Calculated properties

Calculations on the protonolysis reaction GeH2F2(g) + HF(g) → GeHF3(g) + H2(g) with ωB97X-D3(BJ) yield a length of the newly formed Ge–F bond in the first product of 1.71 Å, a Mayer's bond order for the new germanium-fluorine bond in the first-listed product of 1.02, a q_Hirshfeld(Ge) in product 1 of 0.66 e, a second-product H–H separation for the newly formed bond of 0.76 Å and a Mayer bond order of the newly formed hydrogen–hydrogen bond in the second product of 1.00.